Simulation summary

Formula, Case, Method, Remark, Cl-H bond length within the adsorbate [Å]
HCl adsorbed on a silicon-terminated NbSi2(10-12) slab precovered with 9.1 chlorine atoms per nm², slab area 1.53 × 10⁻¹⁴ cm² per cell, rev-vdW-DF2, the surface itself rearranges; the layer rearranges into a lower form than its reference; the search may have missed a lower arrangement of the layer; may include a further rebuilding of the surface, 1.30
HCl adsorbed on a silicon-terminated CoSi2(111) slab precovered with 9.9 chlorine atoms per nm², slab area 1.12 × 10⁻¹⁴ cm² per cell, rev-vdW-DF2, the surface itself rearranges; the layer rearranges into a lower form than its reference; the layer has a lower arrangement that the search missed; may include a further rebuilding of the surface, 1.30